First-principles data

In the lab, PbTiO3 (distorted CaTiO3 type, P4mm) shows a formation enthalpy of -286.5 kcal/mol (298 K). cubic perovskite lead titanate was studied in DFT-r2SCAN, where its energy of formation equals -2.5 eV per atom.
Within SCAN, MgZrH3 in Cmcm (remark: doubtful: it includes the strain energy of another functional's geometry) is found to have an energy of formation of -0.3 eV per atom.
Within SevenNet-l3i5 (machine-learned potential), Ta3Sb in Pm-3n is found to have an energy of formation of -0.1 eV per atom.
rhombohedral SrNi₂HfO₆ in R-3c was studied in PBE+U, where its energy of formation equals -2.3 eV per atom.
tetragonal ordered Cd₀.₅Hg₀.₅Te in P-4m2 was studied in DFT-PBEsol, where its energy of formation equals -0.2 eV per atom.
monoclinic TiSnS₄ in C2/m was studied in DFT (LDA), where its energy of formation equals -1.1 eV per atom.
Within DFT-PBE, Au3Fe in C2/m (remark: doubtful: it includes the strain energy of another functional's geometry) is found to have an energy of formation of 0.2 eV per atom.
Within DFT-PBE, Cr2PAs in P-6m2 is found to have an energy of formation of -0.3 eV per atom.
ScGe2GaTe5 in P3m1 was studied in rVV10, where its energy of formation equals -0.4 eV per atom.
Within DFT-r2SCAN, tetragonal TiMoAl₆ in P4/mmm (remark: doubtful: it includes the strain energy of another functional's geometry) is found to have an energy of formation of -0.4 eV per atom.
Within optB88-vdW, WSTe in R3m is found to have an energy of formation of -0.4 eV per atom.
Within PBE+D3(BJ), monoclinic ZnPbSn₂O₆ in Cm (remark: doubtful: it includes the strain energy of another functional's geometry) is found to have an energy of formation of -1.5 eV per atom.
Within SevenNet-0 (machine-learned potential), NaLaHf2O6 in P4/mmm is found to have an energy of formation of -3.3 eV per atom.
Within DFT-PBE, tetragonal Ni₃Ag₃Sn₂ in P-4m2 is found to have an energy of formation of 0.0 eV per atom.
tetragonal SrCu₂B₂O₆ in I4/mcm was studied in WC (remark: not the ground state), where its energy of formation equals -2.0 eV per atom.
Si5C4Ge in P3m1 was studied in RPBE (remark: doubtful: it includes the strain energy of another functional's geometry), where its energy of formation equals 0.0 eV per atom.